DFT results

Task: estimate the r2SCAN result for Sn₄SSeTe₂ (R3m) (remark: without LO-TO splitting).
Answer: maximum zone-center phonon frequency (no LO-TO splitting) 194 cm⁻¹

Task: estimate the r2SCAN result for CuAuZnGeSe₄ (I4̄) (at the lattice parameters of CuAuZnGeS₄) (remark: without LO-TO splitting).
Answer: maximum zone-center phonon frequency (no LO-TO splitting) 306 cm⁻¹

Q: What does PBEsol give for LaYCuZn (P4mm)?
A: The lowest zone-centre optic mode frequency (negative when imaginary) is 76.97 cm⁻¹.

Task: estimate the MACE-MPA-0 (machine-learned potential) result for Na₄SrAs₂ (R3̄m).
Answer: volume 25.7 Å^3/atom

Task: estimate the HSE06 result for Y₂InGaSe (Cm).
Answer: N(E) within ~0.4 eV of E_F 0.185 states/eV per atom and mixing energy relative to Y₂Ga₂Se and Y₂In₂Se in the R3̄m structure 12.42 meV/atom

Task: estimate the BEEF-vdW result for In₃GaBi₄S₄ (P1).
Answer: CBM effective mass 0.17 mₑ

Q: What does PBEsol give for Sr2CuO2Cl (R-3m) (remark: doubtful)?
A: The orientationally averaged effective hole mass (harmonic average) is 8.017 mₑ.

Task: estimate the SCAN+rVV10 result for Po₃Se₂S₄ (P1) (remark: doubtful).
Answer: CBM effective mass 0.26 mₑ

Task: estimate the PBEsol result for PbCl₂ (P2₁/m) (+0.5% biaxial strain parallel to (100)).
Answer: lowest zone-centre optic mode frequency (negative when imaginary) 40.45 cm⁻¹

Task: estimate the r2SCAN50 result for Ag₂HgSiSe₄ (I4̄2m).
Answer: calculated E_g^dir 3.299 eV

Q: What does HSE06+BSE give for scheelite SrWO₄ (I4₁/a) (uniaxial strain ∥ [110]: +1.6%)?
A: The lowest direct exciton binding energy is 1.796 eV, the lowest bright exciton energy is 4.582 eV and the refractive index at 589 nm including excitonic effects is 1.946.
As measured, unstrained SrWO4 (I41/a) has a refractive index of 1.8618 (at 589 nm, in the basal plane).

Q: What does HSE06 give for Sn5SSe3Te (I4mm)?
A: The volume is 28.3 Å^3/atom.

Q: What does PBEsol give for Pt₂CuAl (P4/mmm)?
A: The ρ_ph(300 K) in the ab plane is 12.56 μΩ-cm, the c-axis resistivity due to electron-phonon scattering at room temperature is 9.841 μΩ-cm, the λ is 0.162 and the electron mean free path (EMFP) at room temperature is 19.51 nm.

Task: estimate the mTASK result for LaZnPO (R-3m).
Answer: orientationally averaged effective hole mass (harmonic average) 0.424 mₑ

Task: estimate the PBEsol result for CdZn₂SeTe₂ (P2).
Answer: ΔH_f -0.34 eV/atom

Q: What does r2SCAN give for YRh₂NiB (P4/mmm) (remark: without LO-TO splitting)?
A: The maximum zone-center phonon frequency (no LO-TO splitting) is 522 cm⁻¹.

Task: estimate the HSE06 result for Y4AsP2Se (P2/m) (+1.5% biaxial strain in the (001) plane, other dimensions held).
Answer: calculated electronic band gap 0.00 eV

Q: What does PET-MAD-S 1.6 (machine-learned potential) give for NbWB (Cmcm)?
A: The VRH shear modulus G is 156.9 GPa, the Young's modulus (Voigt–Reuss–Hill average) is 386.7 GPa, the Poisson's ratio from the Hill-averaged bulk and shear moduli is 0.232, the longitudinal wave speed c_L in a polycrystal is 6.048 km s⁻¹, the polycrystalline transverse sound velocity is 3.572 km s⁻¹ and the Debye temperature from elastic constants is 501.8 K.

Task: estimate the optB88-vdW result for Ru₃LiSi₂ (P4/mmm) (at the lattice parameters of Ru₃ZnSi₂).
Answer: N(E) within ~0.2 eV of E_F 0.730 states/eV per atom

Task: estimate the LDA result for NbIr₃ (P6₃/mmc) (remark: doubtful: it includes the strain energy of another functional's geometry).
Answer: ΔH_f -0.61 eV/atom

Q: What does r2SCAN give for ZnYPd₂ (P4/mmm)?
A: The N(E) within ~0.2 eV of E_F is 0.397 states/eV per atom, the average v_F is 6.331 10⁵ m/s, the free-carrier plasma energy averaged over all directions is 5.450 eV, the Drude ħω_p (ab-plane component) is 5.526 eV, the c-axis Drude plasma frequency is 5.294 eV and the ρ × λ (directional average) is 12.24 10⁻¹⁶ Ω m².

Q: What does PET-MAD-S 1.6 (machine-learned potential) give for Cd₂Zr₃O₈ (C2/m) (uniaxial strain ∥ [001]: -1.6%)?
A: The strain-induced change in total energy is 1.950 meV/atom and the σ (uniaxial, tension positive) is -2.555 GPa.

Task: estimate the GW (G0W0 from PBEsol) result for sinoite (Si₂N₂O) (-0.8% biaxial strain parallel to (100)).
Answer: calculated electronic band gap 7.23 eV

Task: estimate the LDA result for KHClI (Pm) (at 4 GPa).
Answer: volume 23.1 Å^3/atom